First-principles data

Crystal	Space group	System	Functional	Remark	Result
MnAl5	No. 189	under biaxial strain of +0.5% in the (0001) plane	r²SCAN	-	lowest zone-center optical phonon frequency (negative if imaginary) 181.3 cm^-1
GaAl2PSb2	No. 156	under biaxial strain of +1.2% in the (0001) plane	r²SCAN	-	a-axis length 4.260 angstrom; cell length c 10.26 angstrom; mass per unit volume 4.102 g/cc; mean NN distance 2.530 angstrom; minimum distance from Al to its nearest neighbors 2.361 angstrom; first-shell Al bond distance (max.) 2.665 angstrom
MgHfSe3	R-3	-	PBEsol	without LO-TO splitting	top zone-centre optical mode 240 cm^-1
YPt2Cu	No. 123	-	PET-OMat-S (machine-learned potential)	-	bulk modulus B 146 GPa
FePt4	No. 87	-	PBEsol	-	formation enthalpy -0.1 eV atom⁻¹
Sc2AlN3	I4/mmm	at 3 GPa	HSE06	-	calculated minimum vertical band gap 1.434 eV
Ba2HfSe4	I4/mmm	-	WC	-	calculated minimum vertical band gap 0.629 eV
VMo2AlN4	No. 156	-	r2SCAN+SOC	-	formation enthalpy -0.8 eV atom⁻¹